WRuN (space group P4/nmm), neutral Ru vacancy, 24-atom cell, from the pure elements by PBEsol => defect formation energy 1.95 eV
ordered Al₀.₇₅In₀.₂₅N (space group P3m1) by PBE (remark: doubtful: the cell and its end members may not have kept one structure) => energy of mixing from AlN and InN in the P63mc structure 95.74 meV/atom
GeSi2N4 (space group P21/m), (010) surface, 6.0 Å film by PBE => surface energy 2.27 J/m²
α-cristobalite SiO₂, (001) surface, 12.4 Å slab by HSE06@PBE => calculated band gap 5.56 eV [observed: bulk SiO2 (phase not stated): band gap = 9.0 eV (300 K)]
MgMn4O8 (space group R-3m) by vdW-DF-C09 => density of states within about 0.4 eV of the Fermi level 0.380 states/eV per atom, spin polarisation near the Fermi level -94.16 %, largest spin moment on one atom 2.404 μB
Ni₂P (space group P31m), neutral vacancy on the Ni sublattice (4-fold site), 27-atom host supercell, P-rich regime by LDA (remark: doubtful: it includes the strain energy of another functional's geometry) => defect formation energy 0.62 eV
Zn₂Cd₂S₃Te (space group P3m1), (11-20) surface, 10.1 Å slab by PBEsol => ionization potential 5.16 eV
SnHfO₄ (space group C2/m) by r2SCAN => shortest distance between two atoms 2.035 Å